Simulation summary

Q: What does r2SCAN+U give for anatase (titanium dioxide)?
A: The shear modulus μ is 63 GPa and the elastic modulus is 170 GPa.
In the lab, TiO2 (P42/mnm) shows a Young's modulus of 273 GPa (density 4200 kg/m3, read from graph). In the lab, TiO2 (rutile, P42/mnm) shows a shear modulus of 111 GPa.